Computed values

With DFT (PBEsol), we obtain for Sn₇Sb in I4̄2m a N(E) within ~0.2 eV of E_F of 0.514 states/eV per atom.

Calculations on NaAuZn2Sn in I4mm with DFT-LDA yield a N(E) within ~0.2 eV of E_F of 0.439 states/eV per atom.